At the ωB97M-V//PBE0-D3(BJ) level, the gas-phase reaction Mo(EtCp)(CO)2(NO) → Mo(EtCp)(CO)(NO) + CO (remark: this method missed its lab check) shows a bond dissociation enthalpy at 298 K of 198.2 kJ/mol, a Gibbs energy of reaction at 298 K and 1 bar of 153 kJ/mol, a Gibbs energy of reaction at 500 K and 1 bar of 120 kJ/mol and a Gibbs energy of reaction at 700 K and 1 bar of 89 kJ/mol.
According to r²SCAN, an H atom (neighbours Ga at 1.58 Å (which has 3 O); nearest O at 2.44 and 2.53 Å) at an O vacancy holding two H (charge 0; as two H on metals; the missing O was bonded to 2 Ga and 1 Zn; nearest metals Ga at 1.7 Å, Zn at 2.0 Å, Ga at 2.0 Å, Ga at 3.1 Å and In at 3.4 Å) in amorphous In-Ga-Zn oxide (In:Ga:Zn = 1:3:2) (remark: such values missed their lab check, which had only other elements; a learned potential made the glass) has a quadrupole coupling C_Q of ²H of 0.071 MHz and a field-gradient asymmetry η of 0.19.